Task: estimate the GFN1-xTB (tight binding) result for WNb2S6 (space group No. 187) (P = 0.5 GPa) (remark: doubtful: it relaxed to a cell whose proportions differ from the given one's by over 8%).
Answer: electronic density of states near the Fermi level (within about 0.2 eV) 0.547 states/eV per atom

Task: estimate the WC result for MgHf3C (space group No. 221).
Answer: electronic density of states near the Fermi level (within about 0.2 eV) 0.436 states/eV per atom

Task: estimate the DFT-LDA result for TiSb3P (space group Pm) (+3% uniaxial strain along [010], other dimensions held).
Answer: electronic density of states near the Fermi level (within about 0.2 eV) 0.715 states/eV per atom and applied uniaxial stress (σ > 0 for tension) 2.833 GPa

Task: estimate the LAK result for Ti4GeC2P (space group P-6m2) (+1% uniaxial strain along [11-20]).
Answer: electronic density of states near the Fermi level (within about 0.2 eV) 0.371 states/eV per atom

Q: What does HSE give for MoW2Al6 (space group No. 21)?
A: The electronic density of states near the Fermi level (within about 0.2 eV) is 0.522 states/eV per atom.

Task: estimate the GGA-PBEsol result for Zn2Sn2BiAsSb2 (space group P1).
Answer: electronic density of states near the Fermi level (within about 0.2 eV) 0.042 states/eV per atom

Task: estimate the HSE result for Hf2Nb3Te4 (space group Cm) (+2.4% shear strain between [001] and [010]).
Answer: electronic density of states near the Fermi level (within about 0.2 eV) 0.316 states/eV per atom

Q: What does optPBE-vdW give for Ti2Rh2GaAl (space group No. 187)?
A: The electronic density of states near the Fermi level (within about 0.2 eV) is 0.679 states/eV per atom.

Q: What does r²SCAN give for MnP-type MoAs (+2% equibiaxial strain in (001), other strain components zero)?
A: The electronic density of states near the Fermi level (within about 0.2 eV) is 0.596 states/eV per atom, the energy relative to the unstrained structure is 13.99 meV per atom and the avg. in-plane stress (+ = tension) is 6.410 GPa.

Q: What does r2SCAN+rVV10 give for SnCdSeTe (space group No. 160) (constrained to the SnGeSeTe lattice)?
A: The electronic density of states near the Fermi level (within about 0.2 eV) is 0.097 states/eV per atom.

Task: estimate the r²SCAN result for Lu4AsTe3 (space group Cmmm) (at 1 GPa).
Answer: electronic density of states near the Fermi level (within about 0.2 eV) 0.377 states/eV per atom

Q: What does GGA-PBEsol give for Hf2VSi2 (space group No. 127)?
A: The electronic density of states near the Fermi level (within about 0.2 eV) is 0.508 states/eV per atom.

Task: estimate the GGA-PBEsol result for Fe6SnGe (space group No. 123) (constrained to the Fe6GaGe lattice).
Answer: electronic density of states near the Fermi level (within about 0.2 eV) 0.818 states/eV per atom, spin polarisation near the Fermi level -68.33 % and largest on-site spin moment 2.120 μB

Task: estimate the r²SCAN result for Sr2WO4 (space group No. 139).
Answer: electronic density of states near the Fermi level (within about 0.2 eV) 0.310 states/eV per atom

Task: estimate the HSE result for Ru3Ge (space group No. 194).
Answer: electronic density of states near the Fermi level (within about 0.2 eV) 0.962 states/eV per atom, second-order elastic constant C11 330.5 GPa, second-order elastic constant C12 299.7 GPa, second-order elastic constant C13 215.3 GPa, second-order elastic constant C33 497.4 GPa and second-order elastic constant C44 -7.67 GPa

Q: What does GGA-PBEsol give for RhIn3 (space group No. 63) (P = 4 GPa)?
A: The electronic density of states near the Fermi level (within about 0.2 eV) is 0.333 states/eV per atom and the ΔH relative to P42/mnm is -9.79 meV per atom.

Task: estimate the HSE result for WRu2Pt (space group Amm2) (-3% biaxial strain in the (001) plane, other dimensions held).
Answer: electronic density of states near the Fermi level (within about 0.2 eV) 0.420 states/eV per atom

Task: estimate the HSE03 result for Ca2CeIr (space group No. 63).
Answer: electronic density of states near the Fermi level (within about 0.2 eV) 0.494 states/eV per atom, spin polarisation near the Fermi level 3.28 % and largest on-site spin moment 0.973 μB

Task: estimate the BLYP result for LiMgIr4Sn4 (space group No. 25) (under biaxial strain of +0.75% in the (001) plane).
Answer: electronic density of states near the Fermi level (within about 0.2 eV) 0.440 states/eV per atom

Task: estimate the DFT-LDA result for face-centered cubic Ag (under biaxial strain of +1.5% in the (110) plane).
Answer: electronic density of states near the Fermi level (within about 0.2 eV) 0.273 states/eV per atom and Fermi-surface average of v_F 13.94 10⁵ m/s

Task: estimate the v2-sregTM result for C49 HfGe2.
Answer: electronic density of states near the Fermi level (within about 0.2 eV) 0.282 states/eV per atom

Task: estimate the GGA-PBEsol result for TiCoAg (space group I4mm) (at 7.5 GPa).
Answer: electronic density of states near the Fermi level (within about 0.2 eV) 0.622 states/eV per atom and Fermi-surface average of v_F 2.618 10⁵ m/s

Task: estimate the HSE03 result for TiC (space group No. 187).
Answer: electronic density of states near the Fermi level (within about 0.2 eV) 0.129 states/eV per atom

Q: What does WC give for Au2CuSn4 (space group No. 12)?
A: The electronic density of states near the Fermi level (within about 0.2 eV) is 0.337 states/eV per atom.